1. the reaction Ru(dmpd)2* → Ru(CH3C(CH)CHC(CH2)CH3)(dmpd)* + H* on Ru(0001) precovered with 0.6 dmpd per nm², 1.59 nm² cell, dmpd: 2,4-dimethylpentadienyl: rev-vdW-DF2 (remark: this method missed its lab check on clean surfaces' barriers; any barrier to entering the layer is left out) transition-state energy referenced to the vapor-phase reactant -1.03 eV